* near-interfacial V_O in an amorphous La₂O₃/SiO₂ bilayer, both layers amorphous, 5.8 Å into the amorphous SiO2 from interface 2, at a site bonded to 2 Si: HSE (remark: one site in one model; a metastable level; includes a wider rearrangement of the stack; not converged with the cell's size; an unsure charge correction; this method missed its lab check; includes rebonding) energy of the vertical +1 → +2 charge transition level measured from the valence band edge of amorphous La₂O₃ 0.12 eV, E_relax after vertical transition (+1 → +2) 4.42 eV, mass-weighted distortion ΔQ (+2/+1) 29.3 amu^½ Å